{"compound": "Al3AuSc2", "space_group": "No. 194", "system": "(10-10) slab, 9.3 Å slab", "method": "DFT-r2SCAN", "work function [eV]": 3.55}
{"compound": "InMg3", "space_group": "No. 194", "system": "neutral magnesium antisite on the indium site, 24-atom simulation cell", "method": "DFT-PBEsol", "electronic DOS in a window of about ±0.4 eV centered on the Fermi energy [states/eV per atom]": 0.423}
{"compound": "Sn2GeSi2", "space_group": "No. 12", "system": "(001) slab, 11.5-Å-thick slab passivated with hydrogen", "method": "DFT-PBEsol", "ionization energy [eV]": 4.35}
{"compound": "wadsleyite (dimagnesium silicate)", "space_group": "No. 74", "system": "indium dopant on a silicon site, 1 out of 4", "method": "DFT-PBEsol", "net spin magnetic moment per cell [μ_B]": 1, "maximum local spin moment [μ_B]": 0.390}
{"compound": "AgSb2Te4", "space_group": "No. 166", "system": "isolated sheet, 1 ML", "method": "rVV10", "work function [eV]": 5.02}
{"compound": "Zn3NiZr2", "system": "slab cut parallel to the (10-10) plane, about 9 Å thick, orientation given in the ordered crystal's axes, with silver in place of the outermost zinc", "method": "DFT-PBEsol", "magnetic moment per atom [Bohr magnetons per atom]": 0.12}
{"compound": "AlGeTe3", "space_group": "No. 36", "method": "rev-vdW-DF2", "E_form [eV atom⁻¹]": -0.19}
{"compound": "Hf2TiGa2", "space_group": "P4/mbm", "method": "DFT-r2SCAN", "magnetic moment per atom [Bohr magnetons per atom]": 0.42}
{"compound": "NiRu4Hf5", "space_group": "No. 123", "system": "(110) slab, 9.0 Å slab", "method": "DFT-r2SCAN", "electronic DOS in a window of about ±0.2 eV centered on the Fermi energy [states/eV per atom]": 0.680}
{"compound": "Zn3Se2Te", "space_group": "No. 21", "system": "iron dopant on a zinc site (next to 3 Se and 1 Te), 1 out of 12", "method": "DFT-r2SCAN", "unit-cell parameter a [Å]": 5.846, "b [Å]": 17.40, "cell length c [Å]": 5.809, "average of the 4 shortest interatomic distances from the doping site [Å]": 2.509, "ΔV/V (per-atom volumes) [%]": 0.069}
{"compound": "Al2CuZr", "space_group": "No. 12", "method": "r²SCAN+SOC", "electronic DOS in a window of about ±0.4 eV centered on the Fermi energy [states/eV per atom]": 0.294}
{"compound": "ZrTiSn", "space_group": "I4/mmm", "method": "DFT-r2SCAN", "calculated energy band gap [eV]": 0.00}